Computed values

When an In atom (bonded to 6 O; 3.92 Å from the defect) at interstitial H (charge -1; as H on metal; nearest metals Zn at 1.9 Å, Ga at 2.0 Å, In at 2.1 Å, In at 3.1 Å and In at 3.1 Å) in non-crystalline In–Ga–Zn oxide with [In]:[Ga]:[Zn] = 10:1:1 is calculated with DFT-r2SCAN (remark: not checked against measurements; a learned potential made the glass; usually not the lowest form at this charge; without the cell's charged background, about 0.2 eV higher per unit of positive charge; with the core hole its sign may differ), the initial-state chemical shift of the In 1s binding energy from its mean in the defect-free film is 0.14 eV and the ΔE_B(In 1s, initial state) with respect to the same site in the defect-free cell is -0.05 eV.
We ran DFT-r2SCAN on an In atom (with a share of the trapped electrons; neighbours O at 2.13, 2.14, 2.37 and 2.54 Å; nearest metal In at 2.88 Å; 3.0 Å from the defect) at interstitial H (charge -1; as a hydroxyl; nearest metals Zn at 2.4 Å, Zn at 2.6 Å, Ga at 2.7 Å, In at 2.7 Å and In at 3.0 Å) in non-crystalline In–Ga–Zn oxide with [In]:[Ga]:[Zn] = 3:2:1 (remark: not checked against measurements; a learned potential made the glass; metals trap two of the electrons, and in HSE06 such forms are almost never as stable as charge +1; includes a lasting rearrangement of the glass; without the cell's charged background, about 0.2 eV higher per unit of positive charge; with the core hole its sign may differ) and found that its initial-state chemical shift of the In 1s binding energy from its mean in the defect-free film is 0.66 eV and its ΔE_B(In 1s, initial state) with respect to the same site in the defect-free cell is 0.31 eV.
We ran DFT-r2SCAN on an In atom (bonded to 6 O; 3.91 Å from the defect) at two interstitial H from a split H2 (charge 0; as one H on metal and a hydroxyl; the metals nearest to either H are Zn at 1.8 Å, In at 2.0 Å, Zn at 2.5 Å, In at 2.6 Å and In at 2.6 Å) in amorphous In-Zn oxide (In:Zn = 2:1) (remark: not checked against measurements; a learned potential made the glass; with the core hole its sign may differ) and found that its initial-state chemical shift of the In 1s binding energy from its mean in the defect-free film is -0.28 eV and its ΔE_B(In 1s, initial state) with respect to the same site in the defect-free cell is -0.10 eV.